DFT results

AgCaTeI [R-3m] by r²SCAN+D3(BJ) => min. optical phonon freq. at Γ (imag. as negative) 22.88 cm^-1
Au2Nb [I4/mmm] by r²SCAN => min. optical phonon freq. at Γ (imag. as negative) 76.48 cm^-1
scandium sesquiselenide [R-3] by PBEsol => min. optical phonon freq. at Γ (imag. as negative) 90.65 cm^-1
CoFeMn2Ba2P4 [C222], pressurized to 9 GPa by PET-OMAD-S (machine-learned potential) => min. optical phonon freq. at Γ (imag. as negative) 118.9 cm^-1
ZrHf2N [Cmmm] by r²SCAN => min. optical phonon freq. at Γ (imag. as negative) 119.9 cm^-1
BaHfTe3 [R-3c] by PBEsol => min. optical phonon freq. at Γ (imag. as negative) -51.89 cm^-1
AlIn3P2AsSb [P1], +1% uniaxial strain along [010] by PBEsol => min. optical phonon freq. at Γ (imag. as negative) 54.74 cm^-1
CuC4N3 [Ima2], on the lattice of AgC4N3 by HSE06+D3 => min. optical phonon freq. at Γ (imag. as negative) 56.90 cm^-1